Simulation summary

Formula; Space group; System; Method; Remark; a_iso(²⁷Al) [MHz]; ²⁷Al anisotropic hyperfine constant b (A∥ = a + 2b) [MHz]
AlN; -; Ga–Y complex (Ga(Al)–Y(Al)), charge +1, spin 1/2, about C1 symmetry, nucleus: Al with 4 N at 1.85 to 1.90 Å, 5.23 Å from the atom with the most spin; r²SCAN on HSE06 geometries; the isotropic part lacks core polarization; 3.90; -0.20
α-Al₂O₃; R3̄c, #167; Tc dopant on an Al site, charge +1, spin 3/2, about C3 symmetry, nucleus: Al with 6 O at 1.82 to 2.01 Å, 2.86 Å from the atom with the most spin, mean of 3 alike; PBEsol on HSE06 geometries; the isotropic part lacks core polarization; 7.03; 0.88